Computed values

Q: What does DFT (LDA) give for NiCo2S4 in C2/m?
A: The calculated band gap is 0.00 eV.
Measurements on NiCo2S4 (spinel, Fd-3m) find a band gap of 0 eV (metallic, no gap).